Computed values

Within r2SCAN+rVV10 on rescaled r2SCAN geometries, H trapped at a vacancy of N in tetragonal Ta<sub>4</sub>N<sub>3</sub> (I4/mmm) (energetically most favorable N site) (remark: not checked against measurements; a site further from the vacancy may bind it more) is found to have a log₁₀(N<sub>vac</sub>/N<sub>host</sub>) for a trapped H fraction of 0.5 at T = 100 °C of -1.0, a log₁₀(N<sub>vac</sub>/N<sub>host</sub>) for a trapped H fraction of 0.5 at T = 400 °C of -0.8 and a log₁₀(N<sub>vac</sub>/N<sub>host</sub>) for a trapped H fraction of 0.5 at T = 800 °C of -0.6.

H trapped at a vacancy of N in tetragonal Ta<sub>4</sub>N<sub>5</sub> (I4/m) (energetically most favorable N site) was studied in PBEsol on rescaled r2SCAN geometries (remark: not checked against measurements), where its log₁₀(N<sub>vac</sub>/N<sub>host</sub>) for a trapped H fraction of 0.5 at T = 100 °C equals -20.4, its log₁₀(N<sub>vac</sub>/N<sub>host</sub>) for a trapped H fraction of 0.5 at T = 400 °C equals -11.3 and its log₁₀(N<sub>vac</sub>/N<sub>host</sub>) for a trapped H fraction of 0.5 at T = 800 °C equals -7.2.

Within PBEsol on rescaled r2SCAN geometries, H trapped at a vacancy of Si in tetragonal WSi<sub>2</sub> (tungsten silicide) (I4/mmm) (remark: not checked against measurements) is found to have a log₁₀(N<sub>vac</sub>/N<sub>host</sub>) for a trapped H fraction of 0.5 at T = 100 °C of -23.2, a log₁₀(N<sub>vac</sub>/N<sub>host</sub>) for a trapped H fraction of 0.5 at T = 400 °C of -13.1 and a log₁₀(N<sub>vac</sub>/N<sub>host</sub>) for a trapped H fraction of 0.5 at T = 800 °C of -8.5.